Compound; Symmetry; System; Functional; Result; experiment
TiNbO4; P-4m2; at 6 GPa; DFT-PBEsol; "lattice constant a 3.425 Å; lattice constant c 4.980 Å; density 5.820 g/cm³; mean distance to the nearest neighbour 1.960 Å; shortest distance from O to its first shell of neighbours 1.958 Å; longest distance from O to its first shell of neighbours 1.961 Å"; -
trigonal Te; P3121; at 3 GPa; PBE+D3(BJ); "lattice constant a 4.162 Å; lattice constant c 5.948 Å; density 7.125 g/cm³; mean distance to the nearest neighbour 2.938 Å; shortest distance from Te to its first shell of neighbours 2.938 Å; longest distance from Te to its first shell of neighbours 2.938 Å"; "Te (P3121) at ambient pressure: a = 4.45, c = 5.91 Å (298 K); Te (hexagonal chains, P3121) at ambient pressure: density = 6.25 g/cm³ (298 K)"
PdCo; P3m1; under biaxial strain of +1% in the (11-20) plane; DFT-PBE; "lattice constant a 2.693 Å; lattice constant c 17.35 Å; density 10.18 g/cm³; mean distance to the nearest neighbour 2.568 Å; shortest distance from Co to its first shell of neighbours 2.443 Å; longest distance from Co to its first shell of neighbours 2.694 Å"; -
ordered CuSn0.5Ge0.5O2; Cm; -; rev-vdW-DF2; "lattice constant a 5.442 Å; lattice constant b 5.425 Å; lattice constant c 8.324 Å; density 5.168 g/cm³; mean distance to the nearest neighbour 1.989 Å; β of the conventional cell 90.30 °"; -
NbAgS3; R3c; uniaxial strain ε = +1.2% along [1-100]; DFT-PBEsol; "lattice constant a 6.385 Å; lattice constant c 16.86 Å; density 5.021 g/cm³; mean distance to the nearest neighbour 2.360 Å; shortest distance from Nb to its first shell of neighbours 2.315 Å; longest distance from Nb to its first shell of neighbours 2.634 Å"; -
ordered W0.5Mo0.5S2; Pm; under biaxial strain of +2.25% in the (001) plane; PBE+D3(BJ); "lattice constant a 5.589 Å; lattice constant b 3.226 Å; lattice constant c 6.227 Å; density 6.324 g/cm³; mean distance to the nearest neighbour 2.416 Å; shortest distance from Mo to its first shell of neighbours 2.417 Å"; -
VTi3O8; P2/m; -; DFT-PBE; "lattice constant a 4.642 Å; lattice constant b 2.935 Å; lattice constant c 9.289 Å; density 4.232 g/cm³; mean distance to the nearest neighbour 1.946 Å; β of the conventional cell 90.23 °"; -
ordered Ta0.5Nb0.5WS2Se2; P-6m2; under biaxial strain of -1.6% in the (0001) plane; PBE+D3(BJ); "lattice constant a 3.238 Å; lattice constant c 24.73 Å; density 8.030 g/cm³; mean distance to the nearest neighbour 2.490 Å; shortest distance from Se to its first shell of neighbours 2.526 Å; longest distance from Se to its first shell of neighbours 2.527 Å"; -